Computed values

reaction SiH<sub>2</sub>I<sub>2</sub>* → SiHI<sub>2</sub>* + H* on Ru/Si-terminated CsCl-type RuSi(110) precovered with 12.3 O per nm², 0.97 nm² of surface per periodic cell; harmonic transition-state theory on RPBE//rev-vdW-DF2 (remark: the surface itself rearranges; the layer rearranges into a lower form than its reference; it may split as it lands; the layer has a lower arrangement that the search missed; counts from the reactant's rearranged layer; the search may have missed a lower arrangement of the layer; may include a further rebuilding of the surface; the reactant is unbound in this method, so this means little); 200 °C forward rate constant, log10(k/s⁻¹) -1.1; 300 °C forward rate constant, log10(k/s⁻¹) 1.2; 400 °C forward rate constant, log10(k/s⁻¹) 2.9
HCOOH* → HCOO* + H* on acac-precovered Ru(0001) (2.5 acac/nm²), 1.59 nm² cell, acac: acetylacetonate; harmonic transition-state theory on rev-vdW-DF2 (remark: this method missed its lab check on clean surfaces' barriers); 200 °C forward rate constant, log10(k/s⁻¹) 11.7; 300 °C forward rate constant, log10(k/s⁻¹) 12.2; 400 °C forward rate constant, log10(k/s⁻¹) 12.5; log10 of the reverse rate constant in s⁻¹ at 300 °C, per site at unit coverages -0.4
reaction Al(C2H5)3* → Al(C2H5)2* + C2H5* on Al-terminated RuAl(100) precovered with 1.9 dmbd per nm², 1.61 nm² cell, dmbd: 2,3-dimethylbutadiene; harmonic transition-state theory on RPBE//rev-vdW-DF2 (remark: the layer rearranges into a higher form than its reference, and a lower one may exist; may be too fast, as any rise to the separated fragments isn't counted; the reactant is unbound in this method, so this means little); 200 °C forward rate constant, log10(k/s⁻¹) 0.9; 300 °C forward rate constant, log10(k/s⁻¹) 3.2; 400 °C forward rate constant, log10(k/s⁻¹) 4.7
CH<sub>3</sub>CH<sub>2</sub>I* dissociating to CH<sub>2</sub>CH<sub>2</sub>I* + H* on Ir(111) at 2.5 Me-amd/nm², 1.61 nm² cell, Me-amd: N,N'-dimethylacetamidinate; harmonic transition-state theory on RPBE//rev-vdW-DF2 (remark: the reactant is unbound in this method, so this means little); 200 °C forward rate constant, log10(k/s⁻¹) 3.7; 300 °C forward rate constant, log10(k/s⁻¹) 5.2; 400 °C forward rate constant, log10(k/s⁻¹) 6.3
the reaction AlCl3* → AlCl2* + Cl* on Rh(100); harmonic transition-state theory on r²SCAN+rVV10//rev-vdW-DF2 (remark: the same calculation in rev-vdW-DF2 missed its lab check on barriers; it probably has a faster way to split); 200 °C forward rate constant, log10(k/s⁻¹) 11.7; 300 °C forward rate constant, log10(k/s⁻¹) 11.9; 400 °C forward rate constant, log10(k/s⁻¹) 12.1; log10 of the reverse rate constant in s⁻¹ at 300 °C, per site at unit coverages 7.0; log10 of the reaction probability per incident gas molecule at 300 °C 0.0
the reaction Si2H6* → 2 SiH3* on Ni/Si-terminated NiSi(111) precovered with 1.9 dmap per nm², 1.54 nm² cell, dmap: 1-dimethylamino-2-propoxide; harmonic transition-state theory on optB88-vdW//rev-vdW-DF2 (remark: the same calculation in rev-vdW-DF2 missed its lab check on clean surfaces' barriers; an adsorbed state may be short-lived; the layer has a lower arrangement that the search missed); 200 °C forward rate constant, log10(k/s⁻¹) 6.7; 300 °C forward rate constant, log10(k/s⁻¹) 7.6; 400 °C forward rate constant, log10(k/s⁻¹) 8.3
the reaction MoOBr2* → MoBr2* + O* on Mo/Si-terminated tetragonal MoSi2(110); harmonic transition-state theory on rev-vdW-DF2 (remark: this method missed its lab check on barriers); 200 °C forward rate constant, log10(k/s⁻¹) 3.4; 300 °C forward rate constant, log10(k/s⁻¹) 5.1; 400 °C forward rate constant, log10(k/s⁻¹) 6.4; log10 of the reverse rate constant in s⁻¹ at 300 °C, per site at unit coverages 7.5
reaction Mo(PhEt)2* → Mo(cyclo[C(CHCH3)CHCHCHCHCH])(PhEt)* + H* on Mo(321) precovered with 5.4 CO per nm², 1.67 nm² cell, PhEt: ethylbenzene; harmonic transition-state theory on RPBE//rev-vdW-DF2 (remark: an adsorbate's ring lies on the surface, and has nearly left its metal; the barrier may be too low, as DFT didn't follow the whole path; may be too fast, as any rise to the separated fragments isn't counted); 200 °C forward rate constant, log10(k/s⁻¹) 0.1; 300 °C forward rate constant, log10(k/s⁻¹) 2.2; 400 °C forward rate constant, log10(k/s⁻¹) 3.6
decomposition of SiH<sub>2</sub>OCH(CH<sub>3</sub>)<sub>2</sub>* into SiHOCH(CH<sub>3</sub>)<sub>2</sub>* and H* over Si/Ti-terminated TiSi<sub>2</sub>(131) in the C54 phase (lattice constants ordered a < b < c); harmonic transition-state theory on rev-vdW-DF2 (remark: this method missed its lab check on barriers); 200 °C forward rate constant, log10(k/s⁻¹) 6.5; 300 °C forward rate constant, log10(k/s⁻¹) 7.8; 400 °C forward rate constant, log10(k/s⁻¹) 8.7; log10 of the reverse rate constant in s⁻¹ at 300 °C, per site at unit coverages 7.9
CH3CH(CH3)NC(C)NCH(CH3)CH3(a) → CH3CH(CH3)NCC(a) + CH3CH(CH3)N(a), CoSi2(110), Co/Si termination; harmonic transition-state theory on r²SCAN+rVV10//rev-vdW-DF2 (remark: the same calculation in rev-vdW-DF2 missed its lab check on barriers); 200 °C forward rate constant, log10(k/s⁻¹) 5.6; 300 °C forward rate constant, log10(k/s⁻¹) 7.0; 400 °C forward rate constant, log10(k/s⁻¹) 7.9; log10 of the reverse rate constant in s⁻¹ at 300 °C, per site at unit coverages 7.1
the reaction acac* → CH3CCHC(CH3)O* + O* on Al/Cu-terminated η2-CuAl(001) (axes b < c < a), acac: acetylacetonate; harmonic transition-state theory on optB88-vdW//rev-vdW-DF2 (remark: the same calculation in rev-vdW-DF2 missed its lab check on barriers); 200 °C forward rate constant, log10(k/s⁻¹) 10.4; 300 °C forward rate constant, log10(k/s⁻¹) 10.6; 400 °C forward rate constant, log10(k/s⁻¹) 10.7; log10 of the reverse rate constant in s⁻¹ at 300 °C, per site at unit coverages 5.6
reaction OH* → H* + O* on Al/Cu-terminated θ-CuAl2(101); harmonic transition-state theory on RPBE//rev-vdW-DF2; 200 °C forward rate constant, log10(k/s⁻¹) 1.8; 300 °C forward rate constant, log10(k/s⁻¹) 3.7; 400 °C forward rate constant, log10(k/s⁻¹) 5.0; log10 of the reverse rate constant in s⁻¹ at 300 °C, per site at unit coverages 0.4